Computed values

amorphous Si₃N₄ with surface densities of 4.3 NH₂ and 4.3 NH per nm², MoO2Cl2 adsorbed on a full inhibitor layer of 1,2-ethanedithiol (bound by ethanedithiol + NH2* → C2H5S2* + NH3; 3.4 per nm²), A = 1.16 nm² per cell / HSE06-D3(BJ)//r²SCAN+rVV10 (remark: not checked against measurements; one patch of a glass that a learned potential made; the reference layer relaxed to a lower form; the slab has a lower form) / molecular adsorption energy (negative if bound) -0.76 eV
V_O with added N near the a-SiO₂/a-InGaZnO₄ interface, depth in a-InGaZnO₄ = 3.3 Å, relative to interface 1 / hybrid DFT (HSE06) (remark: one site in one model; includes a wider rearrangement of the stack; a lower structure may be missing; the passivant doesn't stay bonded at the defect; an unsure charge correction; its depth differs with its charge; not checked against measurements) / passivation reaction energy (negative if exothermic) exchanging atoms with N2 molecules (Fermi level at mid-gap of amorphous InGaZnO4) 1.03 eV / passivation reaction energy (negative if exothermic) from NH3, releasing 3/2 H2 (Fermi level at mid-gap of amorphous InGaZnO4) 2.15 eV
substitutional B–Sc pair on Al sites at the 180° (213̄0) domain wall of wurtzite AlN, IDB* structure, kink-kink separation 2.5 cells, kink-mediated wall motion using the existing kinks, charge q = 0, defect at (0.333, 0.667, 0) + (-0.667, -0.333, 0) in nonpolar-parent fractional coordinates, areal density 1/(82 Å²) on the wall / r²SCAN+rVV10 (remark: not checked against measurements) / highest overall climb for the wall to pass the defect (easier direction) 1.286 eV / highest overall climb for the wall to pass the defect (harder direction) 1.286 eV / barrier for the same area of wall without the defect 1.025 eV
antipolar orthorhombic ZrO₂ (Pbca) with 6.25% N substitution on the anion sublattice and 3.12% compensating vacancies on the O sublattice, Zr₃₂O₅₈N₄ supercell, cell shape and volume relaxed to zero stress / HSE06 on r²SCAN+rVV10 geometries (remark: not checked against measurements; the polar phase is strongly distorted; a more distorted form of the stress-free polar phase is lower) / highest filled level relative to the polar Pca21 phase's (aligned at the anions) -0.25 eV / lowest empty level relative to the polar Pca21 phase's (aligned at the anions) -0.22 eV
the gas-phase reaction TeMe(nPr) → TeMe + nPr / ωB97M-V//PBE0-D3(BJ) (remark: spin-orbit coupling is treated only roughly) / bond dissociation enthalpy at 298 K 209.3 kJ/mol / Gibbs energy of reaction at 298 K and 1 bar 158 kJ/mol / Gibbs energy of reaction at 500 K and 1 bar 123 kJ/mol / Gibbs energy of reaction at 700 K and 1 bar 87 kJ/mol
Al-terminated θ-CuAl₂(001) with one Cu atom 3.5 Å below the surface replaced by Ta / BEEF-vdW on rescaled rev-vdW-DF2 geometries (remark: the same calculation in rev-vdW-DF2 missed its lab check on pure metals; a whole plane shifted sideways, so it may depend on the slab's size) / substitution energy (Ta taken from solid Ta, Cu returned to solid Cu) 1.72 eV
amorphous indium gallium zinc oxide with an atomic ratio of In:Ga:Zn = 3:1:1, In atom (bonded to 6 O; to 5 O without the defect; 3.97 Å from the defect) at an O vacancy (charge +2; the missing O was bonded to 2 In and 2 Zn; nearest metals Zn at 2.2 Å, In at 2.4 Å, In at 2.5 Å, Zn at 2.7 Å and Ga at 3.4 Å) / HSE06 on r²SCAN geometries (remark: such values missed their lab check, which had only other elements; a learned potential made the glass) / quadrupole coupling C_Q of ¹¹⁵In -267 MHz
pristine (100) facet of Cu, ordered monolayer of the thiol C12H10S (R-SH → RS* + ½ H2, R = biphenyl-4-yl), Γ = 3.94 molecules nm⁻², 2/cell / optB88-vdW on rev-vdW-DF2 geometries (remark: not checked against measurements; noisy by about 0.05 eV) / work function of the uncoated surface 4.87 eV
amorphous indium gallium zinc oxide with an atomic ratio of In:Ga:Zn = 2:1:1, Zn atom (bonded to 4 O; to 5 O without the defect; 2.57 Å from the defect) at an O vacancy holding one H (charge -1; as H on metal; the missing O was bonded to 1 Ga and 2 Zn; nearest metals Zn at 1.6 Å, Ga at 1.6 Å, Zn at 2.2 Å, Zn at 2.6 Å and In at 3.3 Å) / DFT (r2SCAN) (remark: not checked against measurements; a learned potential made the glass; the structure isn't a minimum in HSE06; it may ionize in a larger cell; metals trap two of the electrons, and in HSE06 such forms are almost never as stable as charge +1; without the cell's charged background, about 0.2 eV higher per unit of positive charge; with the core hole its sign may differ) / initial-state Zn 1s binding-energy shift (relative to its element's mean in the defect-free film) 0.18 eV / initial-state Zn 1s binding-energy shift (relative to the same atom without the defect) 0.15 eV
β-Ga2O3 (C2/m) with Mo on 8.33% of the Ga sites (3.2×10²¹ cm⁻³), periodic array of neutral dopants, site beside 6 O, at the undoped r2SCAN lattice, no spin-orbit coupling / TASK on r²SCAN geometries (remark: not checked against measurements) / share of the conduction band edge on Mo 1.7 % / spin splitting of the conduction band edge (minority minus majority) 0.091 eV
amorphous In-Ga-O with In:Ga = 1:1, O atom (bonded to 3 In and 1 Ga; 3.00 Å from the defect) at an O vacancy (charge 0; the missing O was bonded to 1 In and 2 Ga; nearest metals Ga at 1.6 Å, In at 1.6 Å, Ga at 2.7 Å, Ga at 3.0 Å and In at 3.2 Å) / HSE06 on r²SCAN geometries (remark: such values missed their lab check; a learned potential made the glass) / quadrupole coupling C_Q of ¹⁷O -2.70 MHz
amorphous HfO₂ with 6.7 OH/nm², reaction O-H* + Ru(EtCp)2 → O-Ru(EtCp)* + EtCpH (Ru(EtCp)2 = bis(ethylcyclopentadienyl)ruthenium) at a full inhibitor layer of trimethoxy(propyl)silane (bound by Si(nPr)(OMe)3 + H* → SiC5H13O2* + CH4O; 2.5 per nm²), less one molecule per cell,, 1.19 nm² supercell, gas pressure 10 Pa / transition-state theory on HSE06-D3(BJ)//r²SCAN+rVV10 (remark: not checked against measurements; a surface atom is drawn up, over an unknown barrier; one patch of a glass that a learned potential made; the separated products may be too high; with estimated vibrations) / Arrhenius activation energy of desorption of the gaseous product (250 °C) 1.17 eV / log10 of the rate constant of desorption of the gaseous product in s⁻¹ (250 °C) 7.4
perovskite SrTiO3, (111) film clamped to the lattice of SrVO3, space group P-1, pseudocubic axes a ≤ b ≤ c, single domain at 0 K and fixed strain / DFT (PBEsol) (remark: the same calculation in r2SCAN+rVV10 missed its lab check; a very soft mode makes the permittivity uncertain normal to the film; functionals disagree over twofold along one direction; omits the quantum motion that keeps real SrTiO3 non-polar) / mean static permittivity 497 / static permittivity normal to the film 800 / static permittivity along a 540 / static permittivity along b 510 / static permittivity along c 434
bare Ru(0001), reaction MeSH → SMe* + H* (by S-H scission; MeSH = methanethiol), 1.01 nm² cell / r²SCAN+rVV10 / Bader charge of the reacting Ru atom at the transition state -0.03 e / Bader charge of the reacting S atom at the transition state -0.13 e / Bader charge of the reacting H atom at the transition state -0.03 e
hexagonal La₂O₃, ruthenium interstitial defect, using elemental reference phases for the atomic chemical potentials / hybrid DFT (HSE06) (remark: a lower state may be missing; an unsure finite-size correction; a hybrid suits this metal reservoir poorly; not checked against measurements) / formation energy with Fermi level at valence band top (charge +5) -6.01 eV
Ru atom dissolved interstitially in amorphous SiOCN with 11% H content, mean of per-cell minimum-energy sites / HSE06 on r²SCAN geometries (remark: not checked against measurements; the glass is a bond-switching model; inside a band) / transition level above valence band (+3/+2) -0.34 eV
alpha-quartz SiO₂, arsenic on the silicon site next to a fluorine interstitial defect, charge 0, atom: F with 1 As at 1.77 Å, part of the defect / DFT (r2SCAN) / Bader charge of F (ground state) -0.70 e
CH(SiCl₃)CHCHCHCH ring adsorbed on Ni/Si-terminated NiSi(111) / r²SCAN+rVV10//rev-vdW-DF2 (remark: the same calculation in rev-vdW-DF2 missed its lab check on binding energies) / harmonic free energy of adsorption at 10 Pa (200 °C) -0.73 eV / harmonic free energy of adsorption at 10 Pa (300 °C) -0.41 eV / harmonic free energy of adsorption at 10 Pa (400 °C) -0.09 eV
pristine iridium (111) substrate, surface Ir atom (bonded to 9 Ir, and to F of the adsorbate; level with the adsorbate-free surface's top heavy atom; one of 2 alike) beside reacted F2 (split into 2 × F (on Ir)), coverage = 0.98/nm2 / PBEsol ΔSCF on r²SCAN+rVV10 geometries (remark: its lab check passed, but had no case like this; other products may be lower) / core-level Ir 4f7/2 binding energy (from the Fermi level, calibrated to one measured line) 60.95 eV / core-level Ir 4f7/2 binding-energy shift (relative to the substrate's own line) 0.14 eV
gas-phase reaction e + IrF(CO)₃ → CO⁺ + IrF(CO)₂ + 2e / B2GP-PLYP-D3(BJ)//ωB97X-D3(BJ) (remark: not checked against measurements) / thermochemical threshold energy at 0 K 15.45 eV
amorphous Ga-Zn-O with Ga:Zn = 5:1, O atom (bonded to 2 Ga; 3.90 Å from the defect) at an O vacancy holding two H (charge 0; as two H on metals; the missing O was bonded to 2 Ga and 2 Zn; nearest metals Zn at 1.8 Å, Ga at 2.0 Å, Ga at 2.1 Å, Zn at 2.3 Å and Ga at 3.3 Å) / LAK on r²SCAN geometries (remark: such values missed their lab check; a learned potential made the glass) / quadrupole coupling C_Q of ¹⁷O 5.43 MHz
the gas-phase reaction GaH2F → GaH2 + F / PBE0-D3(BJ) (remark: not checked against measurements) / bond dissociation enthalpy at 298 K 538.4 kJ/mol / reaction entropy at 298 K and 1 bar 131 J/(mol K)
w-AlN, vacancy on the aluminum sublattice next to a hydrogen interstitial defect, charge -1, spin 1/2, about Cs symmetry, nucleus: Al with 4 N at 1.87 to 1.90 Å, 1.87 Å from the atom with the most spin / DD-PBE0 on HSE06 geometries / quadrupole coupling eQVzz/h of ²⁷Al 3.93 MHz / net spin on the atom (in its Voronoi cell) 0.001 electrons
N on Si's site with added H near the interface of SiO2 on Si(001), 2.8 Å into the Si from interface 1 / hybrid DFT (HSE06) (remark: one site in one model; includes a wider rearrangement of the stack; not checked against measurements) / passivation reaction energy (negative if exothermic) exchanging atoms with H2 molecules (Fermi level at mid-gap of Si) -0.88 eV
the reaction CH3C(C)CH* → CH3C(C)C* + H* on Rh(111) / optB88-vdW//rev-vdW-DF2 (remark: the same calculation in rev-vdW-DF2 missed its lab check) / activation barrier from the adsorbed reactant 0.81 eV
gaseous CO, 10 Pa in N₂ diluent (100 Pa) / unimolecular rate theory on r²SCAN-D4//PBE0-D3(BJ) (remark: the same calculation in ωB97M-V missed its lab check on main-group rates) / log10 of an upper bound on the total one-step unimolecular decomposition rate in s⁻¹ (100 °C) -140.4 / log10 of an upper bound on the total one-step unimolecular decomposition rate in s⁻¹ (200 °C) -109.3 / log10 of an upper bound on the total one-step unimolecular decomposition rate in s⁻¹ (300 °C) -89.1 / log10 of an upper bound on the total one-step unimolecular decomposition rate in s⁻¹ (400 °C) -74.8
gas-phase dissociative ionization e⁻ + MoCpF → MoCp + F⁺ + 2 e⁻ / CCSD(T)//ωB97X-D3(BJ) (remark: not checked against measurements; some of this molecule's thresholds have a large triples correction) / thermochemical threshold energy at 0 K 23.91 eV
amorphous In-Zn oxide (In:Zn = 2:1), O atom (neighbours In at 2.13 Å (which has 5 O), In at 2.22 Å (5 O), In at 2.25 Å (5 O), In at 2.31 Å (6 O); 2.76 Å from the defect) at an O vacancy (charge +2; the missing O was bonded to 3 In; nearest metals In at 2.2 Å, In at 2.2 Å, In at 2.8 Å, In at 3.3 Å and In at 3.6 Å) / DFT (r2SCAN) (remark: not checked against measurements; a learned potential made the glass; includes a lasting rearrangement of the glass; without the cell's charged background, about 0.2 eV higher per unit of positive charge; with the core hole its sign may differ) / initial-state O 1s binding-energy shift (relative to its element's mean in the defect-free film) 1.27 eV / initial-state O 1s binding-energy shift (relative to the same atom without the defect) 0.53 eV
gaseous HCHO, name: formaldehyde / binary-encounter-Bethe (BEB) theory on Hartree-Fock orbitals with an ωB97M-V threshold (remark: not checked against measurements) / electron energy at the peak of the ionization cross section 90 eV
rutile-phase TiO₂ with 4 substitutional Si on the Ti sublattice per 8-formula-unit supercell, single SQS, zero stress, space group Cm / r²SCAN+rVV10 (remark: not checked against measurements) / effective coordination number of Si 5.8 / largest displacement of Si from its ideal site 0.13 Å / largest displacement of O from its ideal site 0.20 Å
perovskite-type CaZrO₃, coherently strained (111) film, biaxial ε_∥ = 0%, P21/c symmetry / DD-PBE0 on r²SCAN+rVV10 geometries (remark: not checked against measurements) / computed band gap 6.0 eV
gaseous AlCl(OSiH3)⁻, singlet, anion of: chloro(siloxo)aluminium / ωB97X-D3(BJ) / Hirshfeld charge on the Al atom -0.08 e / Hirshfeld charge on the Cl atom -0.41 e / Hirshfeld charge on the siloxo ligand -0.52 e